First-principles data

monoclinic Al8 Cr2 Mo1 [C2/m], no spin
functional: r²SCAN
ΔHf: -0.18 eV atom⁻¹

cubic Sc4Mn2CH [Fd-3m]
functional: r²SCAN
ΔHf: -0.21 eV atom⁻¹